Simulation summary

DFT-PBEsol gives orthorhombic BaO2 [#62] a median energy of the optical transitions of 9.178 eV.

DFT-HSE06 predicts that orthorhombic ZrCaO3 has a median energy of the optical transitions of 10.04 eV.

GW (G0W0@r2SCAN) gives orthorhombic Ga2Al2InSb5 [#44] a median energy of the optical transitions of 4.116 eV.

DFT-r2SCAN gives monoclinic SnCdPbSe3 [#5] a median energy of the optical transitions of 2.788 eV.